Computed values

crystal  system  method  remark  stiffness coefficient C11 [GPa]  stiffness coefficient C22 [GPa]  stiffness coefficient C33 [GPa]  stiffness coefficient C23 [GPa]  stiffness coefficient C13 [GPa]  stiffness coefficient C12 [GPa]
polar o-phase Hf0.5Zr0.5O2 (Pca2_1) doped with Sc on 6.25% of cation sites, with 1.56% of the O sites vacant for charge compensation and a further 1.56% vacant uncompensated  stress-free, one quasi-random Hf15Zr15Sc2O62 cell, single domain, axis 1 the long one and 3 along the polarization as counted from fluorite  HSE06  not checked against measurements  347  395  392  129  102  135